First-principles data

- scheelite-type PrAsO4: r2SCAN V/N 13 Å3/atom
- Si3GeS4Se4 [P1]: rev-vdW-DF2 electron band mass 0.84 mₑ
- BiSeBr, point defect v_Se⁰ in a sheet, 36-atom cell, from the pure elements: r2SCAN E_form 2.1 eV
- 2H-MoS2, point defect Ge_Mo, 1 in 8: HSE06 theoretical largest spacing between adjacent energy levels near the Fermi level 0.727 eV, theoretical E_LUMO − E_HOMO 0.000 eV
- rutile-type RuO2, point defect Mo_Ru, 1 in 8: WC (remark: doubtful: it includes the strain energy of another functional's geometry) substitutional energy -2.4 eV
- NbMo3Se6Te2 [P3m1], neutral Mo vacancy (site 2 of 3), 36-atom cell: rVV10 density of states N(E) averaged over approximately EF ± 0.4 eV 0.489 states/eV per atom
- PdNi3In6 [P3m1], point defect v_In⁰ (site 4 of 6), 30-atom cell: vdW-DF3-opt2 density of states N(E) averaged over approximately EF ± 0.4 eV 0.407 states/eV per atom
- YRh4Ga2Al [R-3m], point defect Rh_Ga⁰, 32-atom cell: r2SCAN mean radial shift ⟨Δr⟩ of the defect's first neighbours (negative if inward) 0.013 angstrom, maximum host-atom displacement Δr_max 0.350 angstrom
- PbSnTe2, (11-20) slab, about 9 Å thick ({110} on the underlying cubic axes), with Se for the outermost Te: PBEsol electron affinity 3.9 eV
- La4YCu5 [P4/mmm], (1 1 0) surface, 7.5 Å film: r2SCAN (remark: doubtful: the cells may differ in a second way, such as a distortion that only some of them made, so their differences needn't come from the stated change) ⟨dNN⟩ 2.981 angstrom
- In2Ga2BAs5 [R3m], (11-20) surface, 6.0 Å film: r2SCAN ⟨dNN⟩ 2.342 angstrom, film thickness measured between the outermost atomic centers 4.935 angstrom, minimum atomic pair distance r_min 1.748 angstrom
- Cs2PdH2 [I4/mmm]: r2SCAN unit-cell parameter a 4.496 angstrom, length of lattice vector c 13.37 angstrom
- PdAu3Ag5Sn3 [P3m1]: HISS density of states N(E) averaged over approximately EF ± 0.4 eV 0.277 states/eV per atom
- VCoNi2Si5 [Imm2], (0 1 0) surface, 5.7 Å film: HSE06 E_vac − EF 4.8 eV
- SrCaCo4B4 [F222]: r2SCAN formation energy from the elements -0.3 eV atom⁻¹
- ZnHgSSe [Cc]: HSE12s excess enthalpy over a mechanical mixture of I-42d Hg2SSe and I-42d Zn2SSe 3.351 meV per atom
- Ti3NbC2N2 [Cmmm], point defect N_C⁰, 32-atom cell: HSE06 density of states N(E) averaged over approximately EF ± 0.4 eV 0.299 states/eV per atom
- CdSnBi2 [I-42d], point defect v_Cd⁰, 32-atom cell, from the pure elements: r2SCAN E_form 0.8 eV
- Sc4Ag2ZnGa [R-3m], (11-20) surface, 4.7 Å film: HSE06 density of states N(E) averaged over approximately EF ± 0.2 eV 0.644 states/eV per atom
- Zr2V3Pt [P63/mmc], (10-10) surface, 8.8 Å film: WC (remark: doubtful: it includes the strain energy of another functional's geometry) surface energy γ 2.7 J/m2
- Ba2Sr8Mg [C2/m], (1 0 0) surface, 8.3 Å film: r²SCAN+D4 (remark: doubtful: it includes the strain energy of another functional's geometry) surface energy γ 0.4 J/m2
- TaRu5Si4, (101) film, about 9 Å thick (on the ordered crystal's own axes), with Mo for the outermost Ru: PBEsol E_vac − EF 4.6 eV
- TiCo6Al5 [Cmmm], neutral Co vacancy (next to 6 Al and 2 Ti), 36-atom cell: PBEsol density of states N(E) averaged over approximately EF ± 0.4 eV 0.530 states/eV per atom
- Ti2MnFe [Fm-3m], point defect v_Ti⁰, 32-atom cell: r2SCAN (remark: doubtful) density of states N(E) averaged over approximately EF ± 0.4 eV 0.677 states/eV per atom, spin polarization P close to the Fermi level -14.29 %, net magnetic moment of the simulation cell (spin only) 16.53 Bohr magnetons, maximum spin magnetic moment on a single atom 3.209 Bohr magnetons
- Hg4SSe3 [Pmn21], point defect P_Se (site 2 of 2), 1 in 12: r²SCAN+rVV10 (remark: doubtful) net magnetic moment of the simulation cell (spin only) 0.499 Bohr magnetons, maximum spin magnetic moment on a single atom 0.076 Bohr magnetons
- Mg3CdZn2S6 [Cm], point defect Bi_Mg (site 1 of 3), 1 in 9: rMS-RPBEl net magnetic moment of the simulation cell (spin only) 0.998 Bohr magnetons, maximum spin magnetic moment on a single atom 0.334 Bohr magnetons
- HfFeGe [P4/nmm], neutral Fe-on-Ge antisite, 24-atom cell: PBEsol+DMFT maximum dynamically screened moment of a d shell in the paramagnetic state 0.924 Bohr magnetons, maximum short-time (τ = 0) d-shell moment 2.002 Bohr magnetons
- In3Ga3P4As2 [Pmm2], point defect P_As⁰ (next to 4 In), 24-atom cell, from the pure elements: SevenNet-l3i5 (machine-learned potential) E_form -0.1 eV
- LaYSeS [R3m], (11-20) surface, 12.1 Å film: mBEEF density of states N(E) averaged over approximately EF ± 0.2 eV 0.516 states/eV per atom
- B19 WIr, (1 1 0) surface, 10.5 Å film: r2SCAN E_vac − EF 4.6 eV
- BeZn3S4 [I-42m]: PBEsol C13 65.87 GPa, C33 116.8 GPa, C44 54.78 GPa, Poisson's ratio (Voigt–Reuss–Hill average) 0.290, longitudinal sound velocity vl (polycrystalline) 5.946 km s⁻¹, speed of sound (shear waves, polycrystal) 3.235 km s⁻¹
- Ga3PAs2 [C222], point defect Sn_Ga (next to 2 As and 2 P), 4.17% Sn: r2SCAN unit-cell parameter a 5.626 angstrom, unit cell dimension b 16.88 angstrom, length of lattice vector c 5.632 angstrom, mean dopant-site bond length (CN = 4) 2.579 angstrom, atomic volume change ΔΩ/Ω0 1.900 %